First-principles data

| Compound | Space group | Functional | Remark | Highest optical phonon frequency at Γ [cm-1] |
|---|---|---|---|---|
| Mn5Fe | P-62m | MACE-MPA-0 (machine-learned potential) | without LO-TO splitting | 225 |